{"compound": "RhTa4", "space_group": "I4/m", "method": "GGA-PBEsol", "remark": "without LO-TO splitting", "highest Γ-point phonon frequency [cm-1]": 192}
{"compound": "PtSSe", "space_group": "C2/m", "system": "+2.4% biaxial strain parallel to (100), zero out-of-plane strain", "method": "r2SCAN+D3(BJ)", "lowest zone-center optical phonon frequency (negative if imaginary) [cm-1]": 98.26}
{"compound": "AlFe3", "space_group": "Fm-3m", "system": "+2% biaxial strain parallel to (001), zero out-of-plane strain", "experimental value": "unstrained AlFe3 (D03, Fm-3m): ordered moment = 1.46 μB (for Fe, 298 K, A site, neutron diffraction)", "method": "r²SCAN", "density of states within about 0.2 eV of the Fermi energy [states/eV per atom]": 0.818, "mean Fermi speed [10⁵ m/s]": 3.379, "spin polarization ratio near the Fermi energy [%]": -59.80, "largest atomic spin magnetic moment [Bohr magnetons]": 2.734, "strain energy E_s [meV/atom]": 5.726, "direction-averaged in-plane stress σ_ip (positive for tension) [GPa]": 4.313}
{"compound": "Sr2Bi3", "space_group": "Immm", "method": "GGA-PBEsol", "calculated band-gap energy [eV]": 0.0}
{"compound": "Br2Cl6I3Sb", "space_group": "P-1", "method": "CHGNet 0.3.0+D3(BJ) (machine-learned potential)", "atomic volume [A^3/atom]": 34}
{"compound": "Cu2HgS4Ti", "space_group": "I-42m", "method": "GAM", "ΔH_f [eV/atom]": -0.4}
{"compound": "Br2OSn2", "space_group": "C2/m", "method": "mBEEF", "remark": "doubtful: it includes the strain energy of another functional's geometry", "ΔH_f [eV/atom]": -1.0}
{"compound": "Al3Sc3Si2Zn", "space_group": "P-62m", "method": "r²SCAN", "ΔH_f [eV/atom]": -0.6}
{"compound": "AlCZr", "space_group": "P4/nmm", "method": "RPA@r2SCAN", "ΔH_f [eV/atom]": -0.6}
{"compound": "Na3S4Ta", "space_group": "I-42m", "method": "SevenNet-0 (machine-learned potential)", "second-order elastic constant C44 [GPa]": 6.63, "Poisson's ratio (Hill)": 0.389, "isotropic aggregate V_P [km/s]": 3.277, "transverse sound velocity v_t of the polycrystalline aggregate [km/s]": 1.395, "θ_D^el [K]": 153.1}
{"compound": "GaNbO4", "space_group": "F-43m", "method": "MACE-MPA-0 (machine-learned potential)", "lowest zone-center optical phonon frequency (negative if imaginary) [cm-1]": -34.62}
{"compound": "Sr6Ag3AlSn2", "space_group": "C2", "system": "+2% uniaxial strain along [001], other dimensions held", "method": "r²SCAN", "remark": "without LO-TO splitting", "highest Γ-point phonon frequency [cm-1]": 210}
{"compound": "HfPt2S6", "space_group": "C2/m", "method": "HSE06+D3(BJ)", "electron band mass [mₑ]": 0.73}
{"compound": "GeP3SbSiZn2", "space_group": "P1", "method": "GGA-PBEsol", "bulk modulus B_0 [GPa]": 77}
{"compound": "Al2As3In", "space_group": "Imm2", "system": "under an applied pressure of 2 GPa", "method": "GGA-PBEsol", "remark": "without LO-TO splitting", "highest Γ-point phonon frequency [cm-1]": 365}
{"compound": "TiTa2CN2", "space_group": "P3m1", "method": "PBEsol+DMFT", "calculated band-gap energy [eV]": 0.0}
{"compound": "Eu2HfP4Zr", "space_group": "P2/m", "method": "HSE", "remark": "not the ground state", "density of states within about 0.2 eV of the Fermi energy [states/eV per atom]": 0.110, "spin polarization ratio near the Fermi energy [%]": 35.25, "largest atomic spin magnetic moment [Bohr magnetons]": 6.871}
{"compound": "Mg2Pd3Sb", "space_group": "P-3m1", "method": "PET-OMAD-S (machine-learned potential)", "lowest zone-center optical phonon frequency (negative if imaginary) [cm-1]": 75.30}
{"compound": "La3Sb2Te", "space_group": "P-3m1", "system": "on the lattice of Y3Sb2Te", "method": "SG4", "density of states within about 0.2 eV of the Fermi energy [states/eV per atom]": 0.322}
{"compound": "GeTe4Ti", "space_group": "P2_12_12", "method": "HSE", "atomic volume [A^3/atom]": 28}
{"compound": "At2Cl2Cs2Pb", "space_group": "I4/mmm", "system": "under an applied pressure of 6 GPa", "method": "r²SCAN", "remark": "doubtful: two programs disagree under PBEsol", "mean clamped-ion dielectric constant": 4.529, "directionally averaged long-wavelength refractive index": 2.128}
{"compound": "O6SnTiZn2", "space_group": "R3", "method": "SG4", "mean clamped-ion dielectric constant": 5.349, "directionally averaged long-wavelength refractive index": 2.313, "birefringence Δn (n_e − n_o)": -0.181}
{"compound": "HfGeS2", "space_group": "R-3m", "method": "rev-vdW-DF2", "lowest zone-center optical phonon frequency (negative if imaginary) [cm-1]": 38.94}
{"compound": "Br2Cl4PdSe2", "space_group": "P-1", "system": "under an applied pressure of 6 GPa", "method": "PET-OMAD-S+D3(BJ) (machine-learned potential)", "atomic volume [A^3/atom]": 21}